First-principles data

Crystal; Space group; Case; Theory; Remark; Ionization energy [eV]
α-Ga2O3; R-3c; (11-20) surface, 5.0 Å film; HSE; -; 7.96
α-Sn; Fd3̄m; (3 1 1) face, 5.9 Å film with H-terminated surfaces; r²SCAN+rVV10; -; 5.17
AgInSe₂; P3m1; (112̄0) face, slab thickness = 8.6 Å; GGA-PBEsol; -; 5.54
Pt₂SSe₂Te; P2₁; 2D sheet, thickness of 2 layers; rev-vdW-DF2; doubtful; 5.71
Mg₂Cd₃STe₄; R3m; (112̄0) face, slab thickness = 8.9 Å; vdW-DF-cx; -; 5.44
SnPtO₄; Cmmm; (1 0 0) face, slab thickness = 6.5 Å; rSCAN; -; 6.84
Mg₂HgS₃; Fdd2; (0 1 0) face, slab thickness = 6.1 Å; HSE; -; 6.68
Mg₂CdN₂; I4/mmm; (1 1 0) face, slab thickness = 8.8 Å; vdW-DF3-opt1; -; 4.39
AcZnAsO; P4/nmm; (1 0 0) face, slab thickness = 4.1 Å; mTASK; -; 3.98
Cd3Zn2Se2Te3; Imm2; (100) surface, 4.3 Å film; optB88-vdW; -; 5.37
AuSnSb2; I-42d; (110) surface, 9.0 Å film; PBEsol+D3(BJ); -; 4.52
Ge2AlTaO6; -; sheet; rSCAN; -; 6.20
SnSSe; C2/c; sheet, 1 layer; HISS; -; 7.17
MgSO₄; I4̄; (1 0 0) face, slab thickness = 10.4 Å; HSE; -; 9.47
CrTe₂I; C2/m; 2D sheet, thickness of 2 layers; r²SCAN+rVV10; -; 5.37
Ag₃PSe₄; Pmn2₁; (1 0 0) face, slab thickness = 15.7 Å; HSE12; -; 6.09
Sr2CN2F2; P-3m1; (10-11) surface, 9.6 Å film; GGA-PBEsol; -; 4.75
Sn₂STe; Pmc2₁; (0 1 0) face, slab thickness = 13.8 Å; DFT-LDA; -; 4.99
BaN₆; P2₁/m; (0 1 0) face, slab thickness = 10.8 Å; r²SCAN; -; 5.41
Pt₃TeS₄Se; R3; 2D sheet, thickness of 2 layers; r²SCAN+rVV10; doubtful; 4.85
zinc blende LiCl; -; (1 1 0) face, slab thickness = 3.8 Å; GGA-PBEsol; -; 7.81
MgCdHgS₃; Imm2; (0 1 0) face, slab thickness = 4.1 Å; r²SCAN; -; 6.11
tetragonal MgF₂; -; (1 0 1) face, slab thickness = 12.8 Å; r²SCAN; -; 8.80
Co₂Ge₃O₈; C2/m; (1 1 0) face, slab thickness = 14.7 Å; r²SCAN+rVV10; -; 6.16